Q: What does GGA-PBEsol give for Mo2Mn2VCo in C2/m?
A: The V/N is 12.3 Å³/atom.

Q: What does r²SCAN give for monoclinic SrPt<sub>2</sub>As<sub>2</sub> in P2<sub>1</sub>/c?
A: The V/N is 20.1 Å³/atom.